Computed values

When ordered Sn0.5Si0.5C (11-20) in P3m1, trigonal (film 5.0 angstroms in thickness) is calculated with PBE, the EA is 4.7 eV.
We ran LDA on the (110) surface of SnSiGe2 in I-42d (4.2 Å film, hydrogen-capped) and found that its EA is 2.8 eV.
When a neutral Zr-on-Hf antisite (next to 2 S and 4 Se) in a sheet of Hf2ZrS3Se3 (27-atom cell) is calculated with PBE0@PBE, the EA is 4.3 eV.
We ran LDA on a free-standing 2D crystal of PbSb2Te4 in R-3m, rhombohedral (layer count 2) and found that its EA is 4.7 eV.
We ran r2SCAN+SOC on α-tin (001) in Fd-3m, cubic (H-terminated 11.6 Å slab) and found that its EA is 4.4 eV.
When ordered Cd0.5Hg0.5S (100) in Pmn21, orthorhombic (film 6.3 angstroms in thickness) is calculated with PBE, the EA is 4.3 eV.
We ran r²SCAN on Sc2YN3 (001) in Immm, orthorhombic (film 19.5 angstroms in thickness) and found that its EA is 3.5 eV.
We ran PBEsol on a free-standing 2D crystal of WCu2P2Cl2 (remark: doubtful) and found that its EA is 3.6 eV.
When a free-standing 2D crystal of ordered Bi2S1.5Se1.5 in Pm, monoclinic (layer count 2) is calculated with LDA (remark: doubtful), the EA is 4.7 eV.
When the (11-20) surface of MgSnSTe in R3m (14.2 Å film) is calculated with LDA, the EA is 3.8 eV.
When a sheet of TiGaCl6 is calculated with r²SCAN, the EA is 5.3 eV.
We ran rSCAN on the (11-20) surface of BiSb in R3m (8.9 Å film) and found that its EA is 4.3 eV.